When trigonal intermetallic CoNiCu (No. 164) is calculated with PBEsol, the crystallographic density D_x is 9.41 g/cc, the energy relative to the most stable decomposition products is 23 meV atom⁻¹ and the electronic DOS g(E_F) is 0.88 per eV per atom. We ran r2SCAN+rVV10 on NbO(SeO3)F (P212121) and found that its crystallographic density D_x is 4.13 g/cc, its energy relative to the most stable decomposition products is 3 meV atom⁻¹ and its E_coh per atom is 5.20 eV/atom. We ran r²SCAN on monoclinic Sn2B2O7 (No. 12) and found that its crystallographic density D_x is 5.71 g/cc, its energy relative to the most stable decomposition products is 100 meV atom⁻¹ and its E_coh per atom is 5.60 eV/atom. When trigonal Mg2B6O12ClF2N (No. 143) (no spin) is calculated with r2SCAN+U+rVV10, the crystallographic density D_x is 2.58 g/cc. When tetragonal NiGaAlS4 (nickel gallium aluminum sulfide) (No. 91) is calculated with r2SCAN+rVV10, the crystallographic density D_x is 3.86 g/cc and the E_coh per atom is 4.34 eV/atom. We ran r2SCAN+rVV10 on triclinic Bi2IrSe5 (bismuth iridium selenide) (No. 2) and found that its crystallographic density D_x is 7.75 g/cc, its energy relative to the most stable decomposition products is 57 meV atom⁻¹ and its E_coh per atom is 3.65 eV/atom. When tetragonal V8La4Ba3KO24 (No. 123) is calculated with r²SCAN, the crystallographic density D_x is 6.30 g/cc, the energy relative to the most stable decomposition products is 17 meV atom⁻¹, the E_coh per atom is 6.31 eV/atom and the electronic DOS g(E_F) is 0.21 per eV per atom. When orthorhombic NiIn2Sb3 (nickel indium antimonide) (No. 36) is calculated with r2SCAN+rVV10, the crystallographic density D_x is 6.18 g/cc, the energy relative to the most stable decomposition products is 56 meV atom⁻¹, the E_coh per atom is 3.27 eV/atom and the electronic DOS g(E_F) is 0.21 per eV per atom. We ran PBEsol on monoclinic Ni11S24 (nickel sulfide) (No. 10) and found that its crystallographic density D_x is 4.56 g/cc and its electronic DOS g(E_F) is 0.72 per eV per atom. We ran r2SCAN+rVV10 on hexagonal BC2N (No. 187) and found that its crystallographic density D_x is 2.34 g/cc, its E_coh per atom is 7.32 eV/atom and its electronic DOS g(E_F) is 0.00 per eV per atom. We ran r2SCAN+U+rVV10 on orthorhombic TlFeI3 (thallium iron iodide) (No. 62) and found that its crystallographic density D_x is 6.31 g/cc and its energy relative to the most stable decomposition products is -8 meV atom⁻¹. We ran r2SCAN+U on orthorhombic Mn2F5 (manganese fluoride) (No. 65) and found that its crystallographic density D_x is 3.31 g/cc, its energy relative to the most stable decomposition products is 16 meV atom⁻¹ and its electronic DOS g(E_F) is 0.12 per eV per atom. In the lab, Mn2F5 (phase not stated) shows a density of 3.93 g/cm³ (powder, X-ray density from the cell, X-ray diffraction). We ran r²SCAN on monoclinic Cu3SiO5 (No. 11) and found that its crystallographic density D_x is 4.97 g/cc, its energy relative to the most stable decomposition products is 110 meV atom⁻¹ and its E_coh per atom is 4.81 eV/atom. When orthorhombic intermetallic ZrMoMn (No. 74) is calculated with r²SCAN, the crystallographic density D_x is 7.91 g/cc, the energy relative to the most stable decomposition products is 41 meV atom⁻¹, the E_coh per atom is 4.96 eV/atom and the electronic DOS g(E_F) is 0.69 per eV per atom. We ran r²SCAN on pyrochlore Mn2Y2O7 and found that its crystallographic density D_x is 5.47 g/cc, its energy relative to the most stable decomposition products is -76 meV atom⁻¹ and its E_coh per atom is 6.09 eV/atom. When monoclinic FeCuC (iron copper carbide) (No. 11) is calculated with r²SCAN, the crystallographic density D_x is 6.57 g/cc, the energy relative to the most stable decomposition products is 47 meV atom⁻¹, the E_coh per atom is 5.34 eV/atom and the electronic DOS g(E_F) is 0.37 per eV per atom. When triclinic W2RuSi3 (tungsten ruthenium silicide) (No. 1) is calculated with r²SCAN, the crystallographic density D_x is 11.01 g/cc, the energy relative to the most stable decomposition products is 80 meV atom⁻¹, the E_coh per atom is 6.34 eV/atom and the electronic DOS g(E_F) is 0.26 per eV per atom. We ran r2SCAN+U on monoclinic Cu5I2O12 (No. 12) and found that its crystallographic density D_x is 5.41 g/cc and its energy relative to the most stable decomposition products is 42 meV atom⁻¹. When monoclinic In4C3PH11F12 (No. 8) is calculated with r²SCAN, the crystallographic density D_x is 3.57 g/cc, the energy relative to the most stable decomposition products is 48 meV atom⁻¹ and the E_coh per atom is 3.84 eV/atom. We ran r2SCAN+U on Cu5FeAl2Cr2O10 (C2/m) and found that its crystallographic density D_x is 5.40 g/cc and its energy relative to the most stable decomposition products is 6 meV atom⁻¹. When cubic intermetallic VRhBi (No. 216) is calculated with r2SCAN+rVV10, the crystallographic density D_x is 10.17 g/cc, the energy relative to the most stable decomposition products is 195 meV atom⁻¹, the E_coh per atom is 4.55 eV/atom and the electronic DOS g(E_F) is 0.57 per eV per atom. When monoclinic YMoAlC (yttrium molybdenum aluminum carbide) (No. 11) is calculated with r²SCAN, the crystallographic density D_x is 5.66 g/cc, the energy relative to the most stable decomposition products is 98 meV atom⁻¹, the E_coh per atom is 5.61 eV/atom and the electronic DOS g(E_F) is 0.43 per eV per atom. We ran r²SCAN on monoclinic Sr6O14 (No. 14) and found that its crystallographic density D_x is 4.12 g/cc, its energy relative to the most stable decomposition products is 15 meV atom⁻¹ and its E_coh per atom is 4.40 eV/atom. When monoclinic Ag2OF (No. 14) is calculated with r²SCAN, the crystallographic density D_x is 7.42 g/cc, the energy relative to the most stable decomposition products is 16 meV atom⁻¹ and the E_coh per atom is 3.01 eV/atom. We ran r²SCAN on monoclinic Ti3CrC (titanium chromium carbide) (No. 12) and found that its crystallographic density D_x is 4.96 g/cc, its energy relative to the most stable decomposition products is 53 meV atom⁻¹, its E_coh per atom is 5.43 eV/atom and its electronic DOS g(E_F) is 0.71 per eV per atom. We ran r²SCAN on monoclinic Nd2Tb4O10 (No. 10) and found that its crystallographic density D_x is 7.98 g/cc and its energy relative to the most stable decomposition products is 41 meV atom⁻¹. When orthorhombic Bi4O5S (No. 37) is calculated with r2SCAN+rVV10, the crystallographic density D_x is 9.11 g/cc, the energy relative to the most stable decomposition products is 20 meV atom⁻¹ and the E_coh per atom is 3.96 eV/atom. When orthorhombic Li5BiO (lithium bismuth oxide) (No. 19) is calculated with r²SCAN, the crystallographic density D_x is 4.04 g/cc, the energy relative to the most stable decomposition products is 18 meV atom⁻¹ and the E_coh per atom is 3.05 eV/atom. We ran r²SCAN on trigonal Ni2CuC2 (nickel copper carbide) (No. 164) and found that its crystallographic density D_x is 7.24 g/cc, its energy relative to the most stable decomposition products is 704 meV atom⁻¹, its E_coh per atom is 4.98 eV/atom and its electronic DOS g(E_F) is 0.55 per eV per atom. When tetragonal intermetallic Ta2RhZn (No. 129) is calculated with r²SCAN, the crystallographic density D_x is 13.93 g/cc, the energy relative to the most stable decomposition products is 26 meV atom⁻¹, the E_coh per atom is 6.07 eV/atom and the electronic DOS g(E_F) is 0.43 per eV per atom. When monoclinic LaBiO2 (lanthanum bismuth oxide) (No. 11) (no spin) is calculated with r2SCAN+rVV10, the crystallographic density D_x is 7.13 g/cc, the E_coh per atom is 5.58 eV/atom and the electronic DOS g(E_F) is 0.077 per eV per atom. We ran r2SCAN+U on monoclinic Ba2MnF7 (barium manganese fluoride) (No. 14) and found that its crystallographic density D_x is 5.07 g/cc and its energy relative to the most stable decomposition products is 32 meV atom⁻¹.